{"compound": "Na2FeAgAs2", "space_group": "P-4m2", "method": "r2SCAN meta-GGA", "volumetric mass density [g/cc]": 4.87, "energy above the lowest-energy combination of other phases [meV per atom]": 46, "E_coh per atom [eV per atom]": 2.90}
{"compound": "Gd2PdSe4", "space_group": "I-42d", "method": "r2SCAN meta-GGA", "volumetric mass density [g/cc]": 6.35, "energy above the lowest-energy combination of other phases [meV per atom]": 170, "E_coh per atom [eV per atom]": 4.65}
{"compound": "Mg3CdTe4", "space_group": "P-43m", "method": "r2SCAN+rVV10", "volumetric mass density [g/cc]": 4.29, "energy above the lowest-energy combination of other phases [meV per atom]": 2, "E_coh per atom [eV per atom]": 3.00}
{"compound": "NdFeNi3B", "space_group": "P6/mmm", "method": "r2SCAN meta-GGA", "volumetric mass density [g/cc]": 8.24, "energy above the lowest-energy combination of other phases [meV per atom]": 63, "density of states at the Fermi energy [per eV per atom]": 0.56}
{"compound": "K3Au3P2", "space_group": "R-3m", "method": "r2SCAN+rVV10", "volumetric mass density [g/cc]": 6.16, "energy above the lowest-energy combination of other phases [meV per atom]": -42, "E_coh per atom [eV per atom]": 3.20}
{"compound": "RbGdCl4", "space_group": "P-1", "method": "r2SCAN meta-GGA", "volumetric mass density [g/cc]": 3.59, "energy above the lowest-energy combination of other phases [meV per atom]": 16, "E_coh per atom [eV per atom]": 4.19}
{"compound": "Cr2SnS4", "space_group": "Imma", "method": "r2SCAN meta-GGA", "volumetric mass density [g/cc]": 4.16, "energy above the lowest-energy combination of other phases [meV per atom]": 90, "E_coh per atom [eV per atom]": 3.95, "density of states at the Fermi energy [per eV per atom]": 0.06}
{"compound": "Li3Mg2ZnN3", "space_group": "I-4m2", "method": "r2SCAN meta-GGA", "volumetric mass density [g/cc]": 3.28, "energy above the lowest-energy combination of other phases [meV per atom]": 1, "E_coh per atom [eV per atom]": 3.31}
{"compound": "Li3As", "space_group": "Fm-3m", "measured": "Li3As (Na3As type, P63/mmc): density = 2.42 g/cm³", "method": "r2SCAN meta-GGA", "volumetric mass density [g/cc]": 2.79, "energy above the lowest-energy combination of other phases [meV per atom]": 32, "E_coh per atom [eV per atom]": 2.69}
{"compound": "CrMoCl6", "space_group": "P-31m", "method": "DFT (PBE)", "volumetric mass density [g/cc]": 2.35, "energy above the lowest-energy combination of other phases [meV per atom]": 17, "E_coh per atom [eV per atom]": 3.43}
{"compound": "perovskite ScVO3", "method": "r2SCAN+U", "volumetric mass density [g/cc]": 4.62}
{"compound": "LuZnSi", "space_group": "I4_1md", "method": "r2SCAN meta-GGA", "volumetric mass density [g/cc]": 8.02, "energy above the lowest-energy combination of other phases [meV per atom]": 25, "E_coh per atom [eV per atom]": 4.09, "density of states at the Fermi energy [per eV per atom]": 0.36}
{"compound": "Li3CoO4", "space_group": "Cmmm", "method": "r2SCAN+U", "volumetric mass density [g/cc]": 3.74, "energy above the lowest-energy combination of other phases [meV per atom]": 79}
{"compound": "LiFe5S8", "space_group": "R-3m", "method": "r2SCAN meta-GGA", "volumetric mass density [g/cc]": 3.68, "E_coh per atom [eV per atom]": 4.06, "density of states at the Fermi energy [per eV per atom]": 0.19}
{"compound": "potassium tetrabromopalladate", "space_group": "C2/m", "measured": "K2PdBr4 (P4/mmm): density = 3.559 g/cm³", "method": "r2SCAN+rVV10", "volumetric mass density [g/cc]": 3.74, "energy above the lowest-energy combination of other phases [meV per atom]": 33, "E_coh per atom [eV per atom]": 3.03}
{"compound": "Cs2KFeF6", "space_group": "P4/mmm", "method": "r2SCAN+U", "volumetric mass density [g/cc]": 4.19, "energy above the lowest-energy combination of other phases [meV per atom]": 104}
{"compound": "ordered Mg0.5Cd0.5BeTe2", "space_group": "I-42m", "method": "r2SCAN+rVV10", "volumetric mass density [g/cc]": 4.96, "energy above the lowest-energy combination of other phases [meV per atom]": 61, "E_coh per atom [eV per atom]": 3.17}
{"compound": "NaIrTe2", "space_group": "R-3m", "method": "r2SCAN meta-GGA", "volumetric mass density [g/cc]": 7.66, "energy above the lowest-energy combination of other phases [meV per atom]": 54}
{"compound": "U2Hf", "space_group": "P63/mmc", "system": "no spin", "method": "r2SCAN meta-GGA", "volumetric mass density [g/cc]": 17.42, "E_coh per atom [eV per atom]": 5.75, "density of states at the Fermi energy [per eV per atom]": 2.146}
{"compound": "Ca2AuBi", "space_group": "Cmcm", "method": "r2SCAN meta-GGA", "volumetric mass density [g/cc]": 6.48, "E_coh per atom [eV per atom]": 3.29, "density of states at the Fermi energy [per eV per atom]": 0.17}
{"compound": "LiNb2Ir2Al2", "space_group": "P-4m2", "method": "r2SCAN meta-GGA", "volumetric mass density [g/cc]": 9.33, "energy above the lowest-energy combination of other phases [meV per atom]": -12, "E_coh per atom [eV per atom]": 5.82, "density of states at the Fermi energy [per eV per atom]": 0.84}
{"compound": "Li3Y2P3", "space_group": "R-3m", "method": "r2SCAN meta-GGA", "volumetric mass density [g/cc]": 3.40, "energy above the lowest-energy combination of other phases [meV per atom]": 1, "E_coh per atom [eV per atom]": 4.23}
{"compound": "Y2CdO4", "space_group": "Fd-3m", "method": "DFT (PBE)", "volumetric mass density [g/cc]": 5.33, "E_coh per atom [eV per atom]": 5.87}
{"compound": "KNi2GeP", "space_group": "P21/m", "method": "r2SCAN meta-GGA", "volumetric mass density [g/cc]": 4.31, "E_coh per atom [eV per atom]": 3.90, "density of states at the Fermi energy [per eV per atom]": 0.358}